Simulation summary

* Ni1 Pt1 Sn4 in P4/mmm: r²SCAN mass density 9.40 g/cc, E_compound − E_competing phases 19 meV/atom, energy of cohesion 4.17 eV per atom, D(EF) 0.33 per eV per atom